First-principles data

freestanding polar orthorhombic (Pmn2_1) HfO2 (100) slab with 7 cation layers, indexed on a 3.4 × 5.1 × 3.8 Å cell, bare by PBEsol on r²SCAN+rVV10 geometries (remark: not checked against measurements) => bulk energy difference ΔE, parent phase minus monoclinic (P21/c) phase 115.1 meV per cation